DFT results

formula	case	method	remark	F-S distance at the transition state (a bond that the reaction breaks) [Å]	lower bound on the transition state's imaginary frequency [cm-1]
clean SrO-terminated (001) surface of tetragonal SrTiO₃	etch step SF4(g) → F (on 2 Sr) + F (on 3 Sr and 1 Ti) + SF2 (on 2 O and 2 Sr), with the surface's Ti-O, Sr-O and Sr-O parted (SF4 breaking its S-F bond), 1.21 nm² surface cell	r2SCAN+rVV10	the saddle covers only a later part of the step	2.04	139